DFT results

We ran r²SCAN on Zn diffusion along the coincidence interface of Mo(110) with β-Si3N4(0001) (matched at 15:2 surface cells, rotated by 19.5°, Si3N4 strained by 3.6% and 1.5%) (remark: this method missed its lab check; an idealized interface) and found that its segregation energy from its most stable site in bulk Mo (negative if bound) is -0.77 eV. When Sc at the Σ11 (332)[1-10] symmetric tilt grain boundary in bcc Mo (1.07 solute atoms per nm²) is calculated with RPBE (remark: the same calculation in r2SCAN missed its lab check), the segregation energy from its most stable site in bulk Mo (negative if bound) (most stable site) is -0.52 eV.